Calculated properties

Calculations on a single Mo adatom on Co(0001) with Sn in a quarter of its top layer with r2SCAN+rVV10 (remark: not checked against measurements; the adatom is metastable, as it's lower once it enters or rearranges the surface; the program warned about an electronic state; the added element's arrangement is assumed) yield an Ea (exchange mechanism, adatom with surface atom) of 1.444 eV. Calculations on a single Cu adatom on two layers of pseudomorphic Cu on Ir(111) with r2SCAN+rVV10 (remark: not checked against measurements; the program warned about an electronic state; the added element's arrangement is assumed) yield an Ea (exchange mechanism, adatom with surface atom) of 0.409 eV. Calculations on a single Ru adatom on the Ta(110) surface whose outermost layer is one-quarter Si with r2SCAN+rVV10 (remark: not checked against measurements; the added element's arrangement is assumed) yield an Ea (exchange mechanism, adatom with surface atom) of 0.741 eV. Calculations on a single Co adatom on the Cu(100) surface whose outermost layer is one-quarter Al with r2SCAN+rVV10 (remark: not checked against measurements; a lower route may have been missed; the added element's arrangement is assumed) yield an Ea (exchange mechanism, adatom with surface atom) of 0.961 eV. Calculations on Ir/Ti(0001) (single adatom, 3% biaxial tensile strain) with r2SCAN+rVV10 (remark: not checked against measurements; the program warned about an electronic state) yield an Ea (exchange mechanism, adatom with surface atom) of 0.959 eV. With r2SCAN+rVV10, we obtain for an isolated Cu adatom on 2 ML of pseudomorphic Ag on Mo(110) (remark: not checked against measurements; a lower route may have been missed; the added element's arrangement is assumed) an Ea (exchange mechanism, adatom with surface atom) of 0.744 eV.